When a (010) slab of TaMo (thickness ≈ 9 Å, indexed as {110} in the underlying cubic cell, Ti substituted for the outermost Ta) is calculated with DFT-PBE, the average nearest-neighbor distance is 2.713 Å, the vertical distance between the top and bottom atoms is 6.848 Å and the substituent–host NN distance in the slab is 2.768 Å.
When the (0001) facet of hexagonal niobium disilicide (4.4 Å slab) is calculated with DFT-r2SCAN, the D(E) averaged from about 0.2 eV below to about 0.2 eV above EF is 0.495 states/eV per atom.
We ran DFT-r2SCAN on a (100) slab of TiIrO4 (t_film ≈ 10 Å, surface ∥ parent {110}_tet) and found that its D(E) averaged from about 0.2 eV below to about 0.2 eV above EF is 0.529 states/eV per atom.
We ran LDA+U on a neutral vacant hydrogen site (Va_H) in H2CoO2 (C2/m, No. 12) (30-atom host supercell) and found that its calculated energy gap between occupied and unoccupied states is 0.467 eV.
We ran revPBE on a two-dimensional structure of Ge3H (outermost H replaced by Br) and found that its conduction band minimum below the vacuum level is 5.18 eV.
We ran DFT (LDA) on chalcopyrite lithium gallium telluride and found that its atomic volume is 28.7 Å³/atom.
When SnSiO4 (C2221, No. 20) is calculated with PW91, the harmonic average of the effective mass of holes over crystal directions is 3.494 m_0.
We ran SevenNet-0 (machine-learned potential) on Ge2SnSiO8 (P1) and found that its ΔHf is -1.87 eV atom⁻¹.